Simulation summary

With HISS, we obtain for ordered Mg$_{0.75}$Cd$_{1.25}$C [P$\bar{4}$3m, cubic] (remark: doubtful: the cell and its end members may not have kept one structure) an enthalpy of mixing ΔH$_{mix}$ from the Fm$\bar{3}$m end members Mg$_2$C and Cd$_2$C of -23.14 meV atom⁻¹.